Computed values

PBEsol run on CaV2O5 (space group P21/m, #11), Lu-on-Ca substitution, 1/4 substitution (remark: doubtful: it relaxed to a cell whose proportions differ from the given one's by over 8%) finished: total magnetization of the cell = 0.003 μ_B, largest local spin magnetic moment μ_spin = 0.880 μ_B